gaseous CoH(cod), name: (1,5-cyclooctadiene)hydridocobalt | ωB97M-V without VV10//ωB97X-D3(BJ) (remark: not checked against measurements; a ground state's spin is unsure) | mean static electronic polarizability 18.1 Å³
gaseous Cu(nacnac)(C2H4), name: (N,N'-dimethyl-2,4-pentanediiminato)(ethylene)copper | ωB97M-V without VV10//ωB97X-D3(BJ) (remark: not checked against measurements) | mean static electronic polarizability 23.9 Å³
gaseous Hf(OMe)3(OSiMe3), name: trimethoxo(trimethylsiloxo)hafnium | ωB97M-V without VV10//ωB97X-D3(BJ) (remark: not checked against measurements) | mean static electronic polarizability 23.5 Å³